First-principles data

When the second intermediate in the aqueous cleavage of the Si-Si bond of Si(OH)3-Si(SiH3)(GeH3)2 (a cluster model of SiGe) by F⁻ (3 further explicit waters, etchant at 1 mol/L, associative path; at this point: with the bond broken and a new group on the center) is calculated with ωB97M-V/SMD//B3LYP-D4, the intrinsic atomic orbital charge on the central Si is 1.99 e, the intrinsic atomic orbital charge on the leaving Si is -0.41 e and the Si-F Wiberg bond order (new bond) is 0.61.
We ran ωB97M-V/SMD//B3LYP-D4 on the fifth intermediate in the aqueous cleavage of the Si-Si bond of SiF3-SiH3 (a cluster model of silicon) by NH2O⁻ (3 further explicit waters, etchant at 1 mol/L, associative path; at this point: with the bond broken and a new group on the center) and found that its intrinsic atomic orbital charge on the central Si is 2.01 e and its intrinsic atomic orbital charge on the leaving Si is -0.28 e.
When the second intermediate in the aqueous cleavage of the Si-Si bond of Si(OH)3-Si(SiH3)2GeH3 (a cluster model of SiGe) by F⁻ (3 further explicit waters, etchant at 1 mol/L, associative path; at this point: with the bond broken and a new group on the center) is calculated with ωB97M-V/SMD//B3LYP-D4, the intrinsic atomic orbital charge on the central Si is 1.99 e, the intrinsic atomic orbital charge on the leaving Si is -0.47 e and the Si-F Wiberg bond order (new bond) is 0.61.
We ran ωB97M-V/SMD//B3LYP-D4 on the fourth transition state in the aqueous cleavage of the Si-Si bond of SiF3-SiF3 (a cluster model of silicon) by OH⁻ (3 further explicit waters, etchant at 1 mol/L, associative path; at this point: Si-O forms and 2 H transfers) and found that its intrinsic atomic orbital charge on the central Si is 2.00 e and its intrinsic atomic orbital charge on the leaving Si is 1.28 e.